BiI6Sb (R3, No. 146) by GLLB-SC (remark: doubtful) => mh* (harmonic average over directions) 6.579 mₑ
Ba2Mg4Pb3Sb (P-4m2, No. 115) by PET-OMat-S (machine-learned potential) => Voigt–Reuss–Hill shear modulus 17.58 GPa, Young's modulus (Voigt–Reuss–Hill average) 44.82 GPa, ω_max(Γ) of the simulation cell 238.4 cm⁻¹, polycrystalline Poisson's ratio ν (Hill average) 0.274, isotropic aggregate VP 3.078 km s⁻¹, polycrystalline shear wave velocity 1.716 km s⁻¹